First-principles data

## C4H8N2O4 (C2/m)
PBEsol+D3(BJ) results
calculated minimum direct band gap: 3.069 eV

## ordered Mg0.25Zn0.75S0.5Se0.5 (R3m, rhombohedral)
GGA-PBEsol results
V/N: 22 Å³ per atom

## IrSbP (P21/c, monoclinic), biaxial ε_∥ = -0.8%, (001) plane
HSE results
lattice constant a: 6.152 angstrom
cell parameter along the b axis: 6.113 angstrom
c lattice constant: 6.244 angstrom
volumetric mass density: 10.55 g/cc
avg. NN distance r_NN: 2.399 angstrom
minimum first-shell coordination distance d_min of Ir: 2.338 angstrom

## C2H6Te6 (P21/c, monoclinic)
SevenNet-0 (machine-learned potential) results
remark: doubtful: it includes the strain energy of another functional's geometry
E_f: 0.4 eV atom⁻¹

## Zr3S2Se2Te2 (P-3m1, trigonal), (0001) biaxial strain, ε_∥ = +2%, ε_⊥ = 0
HSEsol results
calculated minimum direct band gap: 0.823 eV

## ordered MgTiIrIn0.5Al0.5 (P-4m2, tetragonal)
LAK results
remark: doubtful
electron effective mass: 2.28 m_e

## InSc2S (R3m, rhombohedral)
PET-OMAD-S (machine-learned potential) results
V/N: 20 Å³ per atom

## C17H10N5O8Se4 (P-1, triclinic)
mTASK results
calculated minimum direct band gap: 0.896 eV

## PbZrCa2O6 (P21/c, monoclinic)
GGA-PBEsol results
V/N: 13 Å³ per atom

## Ni2Fe2Co3Mn (P-4m2, tetragonal)
HSE results
remark: not the ground state
calculated band gap: 0.0 eV

## CuMg7O8 (R-3m, rhombohedral), external pressure of 10 GPa
r²SCAN results
magnetic moment: 0.1 μ_B/atom

## Zn4Au4ScYSr2 (C2/m, monoclinic)
r²SCAN results
D(E) averaged from about 0.4 eV below to about 0.4 eV above E_F: 0.642 states/eV per atom

## Ga6Co5V (Immm, orthorhombic), biaxial ε_∥ = +2%, (010) plane
r²SCAN results
magnetic moment: 0.4 μ_B/atom

## MgVO3 (Cmcm), -3% biaxial strain in the (010) plane
rSCAN results
highest spin moment of any atom: 1.016 μ_B
median ħω of optical transitions: 7.330 eV

## rock-salt ZnS (Fm-3m, cubic), biaxial ε_∥ = -0.8%, (001) plane
GGA-PBEsol results
power reflection coefficient at 589 nm: 30.53 %
refractive index n (λ = 589 nm): 3.470
extinction coefficient κ (λ = 589 nm): 0.008
refractive index n (λ = 193 nm): 1.466
extinction coefficient κ (λ = 193 nm): 2.435
experiment: unstrained ZnS (phase not stated): refractive index = 2.356 (298 K)

## TaCd2N3 (C2/m, monoclinic)
DSH results
calculated minimum direct band gap: 2.208 eV

## InAuZr (P-43m, cubic)
GGA-PBEsol results
V/N: 23 Å³ per atom

## ReWCr10 (P-1), +1% biaxial strain in the (001) plane
HSE results
D(E) averaged from about 0.4 eV below to about 0.4 eV above E_F: 0.492 states/eV per atom
energy difference ΔE with respect to the unstrained lattice: 4.178 meV per atom
average in-plane stress (σ_xx + σ_yy)/2 (tensile > 0): 5.466 GPa

## AlB2-type TaB2 (P6/mmm, hexagonal), (10-10) biaxial strain, ε_∥ = +3%, ε_⊥ = 0
r²SCAN results
avg. NN distance r_NN: 2.012 angstrom
minimum first-shell coordination distance d_min of Ta: 2.470 angstrom
longest Ta–neighbour distance in the first coordination sphere: 2.497 angstrom

## Rh2MnMg (Fm-3m, cubic)
GGA-PBEsol results
remark: not the ground state
D(E) averaged from about 0.2 eV below to about 0.2 eV above E_F: 1.071 states/eV per atom
average Fermi velocity: 2.293 10⁵ m/s
degree of spin polarisation around E_F: 60.74 %
isotropic shear modulus μ (Hill approximation): 64.51 GPa
polycrystalline Young's modulus (Hill): 170.5 GPa
second-order elastic constant C11: 199.6 GPa

## GaRhU (P-62m, hexagonal)
LDA results
D(E) averaged from about 0.2 eV below to about 0.2 eV above E_F: 1.796 states/eV per atom
degree of spin polarisation around E_F: 52.58 %
highest spin moment of any atom: 1.400 μ_B

## cubic antiperovskite Sr3SiO
MACE-MPA-0 (machine-learned potential) results
remark: without LO-TO splitting
highest phonon wavenumber at q = 0 (without LO–TO splitting): 250 cm^-1

## CuAuK2Te2 (C2/m, monoclinic)
PET-OMat-S+D3(BJ) (machine-learned potential) results
E_f: -0.5 eV atom⁻¹

## ScCuPb (P63mc)
PET-OMat-S (machine-learned potential) results
isotropic shear modulus μ (Hill approximation): 45.15 GPa
polycrystalline Young's modulus (Hill): 113.0 GPa
second-order elastic constant C11: 142.8 GPa
second-order elastic constant C12: 62.34 GPa
second-order elastic constant C13: 42.41 GPa
second-order elastic constant C33: 112.6 GPa

## ordered ZrI2.5Cl0.5 (Amm2, orthorhombic)
PET-OMat-S+D3(BJ) (machine-learned potential) results
incompressibility: 14 GPa

## C5H5FIN (P21/m, monoclinic)
rVV10 results
remark: without LO-TO splitting
highest phonon wavenumber at q = 0 (without LO–TO splitting): 3168 cm^-1

## Cu2FeSnS4 (Fmm2)
GGA-PBEsol results
highest spin moment of any atom: 2.977 μ_B

## HfZr2VN4 (Cm), +0.75% uniaxial strain along [100]
r²SCAN results
D(E) averaged from about 0.4 eV below to about 0.4 eV above E_F: 0.273 states/eV per atom
highest spin moment of any atom: 1.877 μ_B
energy difference ΔE with respect to the unstrained lattice: 0.740 meV per atom
stress along the uniaxial loading direction (positive for tension): 2.887 GPa

## MoGd2O6 (I-42m, tetragonal), external pressure of 4 GPa
r²SCAN results
magnetic moment: 1.6 μ_B/atom

## ordered ZnS0.625Se0.25Te0.125 (P3m1, trigonal)
rMS-RPBEl results
remark: doubtful: it includes the strain energy of another functional's geometry
E_f: -0.6 eV atom⁻¹

## ordered Ta0.5Nb0.5Pd3 (P-6m2, hexagonal)
r2SCAN+SOC results
D(E) averaged from about 0.2 eV below to about 0.2 eV above E_F: 0.491 states/eV per atom

## V3Si (I-42m, tetragonal)
HSE results
calculated band gap: 0.0 eV
experiment: V3Si (Pm-3n): band gap = 0 eV (a metal, no gap)